DFT results

Crystal & Space group & System & Method & Result \\
\hline
Sr$_3$Hg$_3$Sb$_4$ & #220 & temperature: 300, bands: hse06, carriers: electrons, doping: 19 & r²SCAN's bands fitted to HSE06's (with spin-orbit coupling) & band gap of the bands used, in HSE06 with spin-orbit coupling 0.34 eV \\
Li$_2$Zr$_5$N$_7$ & #12 & - & DFT (r2SCAN) & resistivity at 300 K 113.6 μΩ cm \\
Pt$_4$ZnSi$_3$ & #146 & - & DFT-PBEsol & formation energy -0.56 eV/atom \\
GaSiPN$_4$ & #9 & (100)-oriented surface & DFT (r2SCAN) & surface energy 2.06 J/m2 \\
TaNb$_2$Bi & #131 & - & r²SCAN+rVV10 & density 12.57 g/cm³; cohesive energy 6.05 eV/atom; states at Fermi level 0.31 per eV per atom \\
Be$_3$SiAs$_2$Te$_2$ & #115 & - & hybrid DFT (HSE06) & calculated least direct gap 1.48 eV; calculated band gap with spin-orbit coupling 1.21 eV \\
HgMo$_3$Se$_6$ & #12 & - & MPB, on r²SCAN+rVV10 with the gap of HSE06 & least pitch of two waveguides at 1550 nm 853 nm \\
Hf$_3$C$_2$Te & #194 & - & r²SCAN+rVV10 & bulk modulus 179 GPa \\